DFT results

[PBEsol] Zr2InGa in P4/mmm: atomic volume = 19.7 Å3/atom